DFT results

Task: estimate the DFT (r2SCAN) result for a vanadium-for-Si substitution in zircon-type ZrSiO4.
Answer: shortest V–O bond length, q = -2 1.87 angstrom and off-centre displacement of the V atom at charge -2 0.01 angstrom